DFT results

[DFT-r2SCAN] Ti2FeNi9 (P4/mmm): volume = 11 Å³/atom
[PET-OMAD-S (machine-learned potential)] Sb4As2SeS2 (P-1), C2/m order: volume = 26 Å³/atom